Simulation summary

Crystal; Case; Theory; Remark; Thermochemical threshold at 0 K [eV]
the gas-phase dissociative electron attachment e⁻ + Fe(iPr-amd) → Fe⁻ + iPr-amd; iPr-amd: N,N'-diisopropylacetamidinato; ωB97M-V//ωB97X-D3(BJ); "not checked against measurements; a ground state's spin is unsure"; 2.52
the gas-phase ion-pair formation e⁻ + MoOFCl → MoFCl⁺ + O⁻ + e⁻; -; CCSD(T)//ωB97X-D3(BJ); "not checked against measurements; some of this molecule's thresholds have a large triples correction"; 14.17
gas-phase dissociative ionization e⁻ + Co(MeCp)2 → Co(MeCp)⁺ + MeCp + 2 e⁻; -; r2SCAN-D4//ωB97X-D3(BJ); not checked against measurements; 10.55
gas-phase dissociative ionization e⁻ + n-C4H10 → nPr + CH3⁺ + 2 e⁻; parent molecule: butane; CCSD(T)//ωB97X-D3(BJ); -; 13.56
dissociative electron capture by gaseous SnCl3(OCH2CF3) to form the SnCl3⁻ anion and neutral OCH2CF3; -; ωB97M-V//ωB97X-D3(BJ); not checked against measurements; -0.95
EI fragmentation SiO + e⁻ → O⁺ + Si + 2e⁻ in the gas phase; -; PBE0-D3(BJ)//ωB97X-D3(BJ); not checked against measurements; 21.66
the gas-phase dissociative ionization e⁻ + RuCpH → RuH + Cp⁺ + 2 e⁻; -; ωB97M-V//ωB97X-D3(BJ); "not checked against measurements; unsure, as CCSD(T) disagrees"; 12.07
the gas-phase dissociative ionization e⁻ + MoCpMe(CO)3 → MoCp(CO)3⁺ + CH3 + 2 e⁻; -; r2SCAN-D4//ωB97X-D3(BJ); not checked against measurements; 9.20
dissociative electron capture by gaseous WCl5(SH) to form the WCl5⁻ anion and neutral SH; -; r2SCAN-D4//ωB97X-D3(BJ); not checked against measurements; -1.52
gas-phase dissociative electron attachment e⁻ + Ru(MeCp)H → RuH + MeCp⁻; -; B2GP-PLYP-D3(BJ)//ωB97X-D3(BJ); not checked against measurements; 2.44
the gas-phase dissociative electron attachment e⁻ + CHClBrI → CClBrI + H⁻; -; B2GP-PLYP-D3(BJ)//ωB97X-D3(BJ); not checked against measurements; 3.33
the gas-phase dissociative electron attachment e⁻ + Zn(O2CH) → Zn + O2CH⁻; -; CCSD(T)//ωB97X-D3(BJ); not checked against measurements; -1.21
the gas-phase ion-pair formation e⁻ + SeO(OH)2 → SeO(OH)⁺ + OH⁻ + e⁻; -; r2SCAN-D4//ωB97X-D3(BJ); not checked against measurements; 10.20
gas-phase dissociative ionization e⁻ + SeH(OtBu) → Se(OtBu)⁺ + H + 2 e⁻; -; r2SCAN-D4//ωB97X-D3(BJ); not checked against measurements; 10.92
gas-phase electron-impact dissociative ionization e + PbF4 → PbF3⁺ + F + 2e; -; ωB97M-V//ωB97X-D3(BJ); not checked against measurements; 13.94
reaction Ir(SiH3)(CO)(g) + e⁻ → Ir(SiH3)⁺(g, rearranged) + CO(g) + 2e⁻; -; CCSD(T)//ωB97X-D3(BJ); not checked against measurements; 9.60